First-principles data

nickel dibromide, two-dimensional structure, 180°-twisted bilayer with Br directly above non-interfacial Br by PBE+D3(BJ) -> net spin moment 0.67 μ_B/atom